PBEsol predicts that Ti2NiAu intermetallic [P4mm] ((100)-plane biaxial strain: +2.4%, cell clamped out of plane) (remark: without LO-TO splitting) has a highest phonon wavenumber at q = 0 (without LO–TO splitting) of 278 1/cm.

MACE-MPA-0 (machine-learned potential) predicts that Mg4SnSiO8 [I-4] has a K0 of 102 GPa.

HSE06 gives WTa2V3C3 (tungsten tantalum vanadium carbide) [P3m1] a calculated band gap of 0.00 eV.

PET-OMat-S (machine-learned potential) predicts that CoNiCuGa2 intermetallic [P3m1] has a frequency of the lowest Γ-point optical mode (negative values denote imaginary frequencies) of 95.22 1/cm.

r²SCAN predicts that MgAlInSe4 [Imma] has an average high-frequency dielectric constant of 6.541 and a polarization-averaged long-wavelength refractive index of 2.558.

PBEsol gives M'-YTaO4 ((100)-plane biaxial strain: +2%, cell clamped out of plane) a frequency of the lowest Γ-point optical mode (negative values denote imaginary frequencies) of 103.0 1/cm, an average high-frequency dielectric constant of 4.645 and a polarization-averaged long-wavelength refractive index of 2.155.

mBEEF gives C6H4ClNO2 [P1] a calculated smallest direct gap of 3.688 eV.

PBEsol+U predicts that CaZnSi2N4 [I-4] has an average high-frequency dielectric constant of 5.311, a polarization-averaged long-wavelength refractive index of 2.304 and a ne − no of -0.037.